According to r2SCAN+D3(BJ)-ATM, La4PtO8 (lanthanum platinum oxide) [Cmmm] (at 1.5 GPa) has a conduction-band effective mass of 0.59 m₀.
According to PBEsol, GeS2 [P21/c] has a conduction-band effective mass of 1.72 m₀.
At the PBEsol level, Tl2MnFCl3 [Immm] (remark: not the ground state) shows a conduction-band effective mass of 0.40 m₀.
At the TASK level, PdSeBr [C2/m] (on the lattice of PdSBr) shows a conduction-band effective mass of 0.44 m₀.
According to PBEsol, Ga2Al5P4As3 [R3m] (+1.5% biaxial strain in the (10-10) plane) has a conduction-band effective mass of 0.35 m₀.
According to PBEsol, Ca2SnO4 (dicalcium stannate) [I4/mmm] has a conduction-band effective mass of 0.37 m₀.
According to HSE06, cubic stannic oxide [Pa-3] has a conduction-band effective mass of 0.19 m₀. Measurements on SnO2 (P42/mnm) find an electron mass of 0.3 m_e (density-of-states).
According to rev-vdW-DF2, C2H7N3O2 [P-1] (at 1 GPa) has a conduction-band effective mass of 3.28 m₀.
According to r2SCAN+D3(BJ), C4H8N10O8 [P-1] (at 1 GPa) (remark: doubtful) has a conduction-band effective mass of 4.13 m₀.
According to MS-B86bl, cubic potassium cadmium trifluoride [Pm-3m] (on the lattice of RbCdF3) has a conduction-band effective mass of 0.46 m₀.
According to LAK, ZnHF [Pmn2_1] (on the lattice of MgHF) has a conduction-band effective mass of 0.36 m₀.
At the WC level, BeMg3SeTe3 [Amm2] shows a conduction-band effective mass of 0.23 m₀.
According to r²SCAN, Zn7HgSe7Te [P3m1] has a conduction-band effective mass of 0.11 m₀.
According to vdW-DF2, CsRbMgI4 [Cmmm] has a conduction-band effective mass of 0.41 m₀.
At the r2SCAN+D3(BJ) level, C2H8MgN2O4Te2 [P2_1/c] (at 8 GPa) (remark: doubtful) shows a conduction-band effective mass of 1.42 m₀.
According to TASK, ZnHgSSe [P3m1] (-1.5% biaxial strain in the (10-10) plane) has a conduction-band effective mass of 0.13 m₀.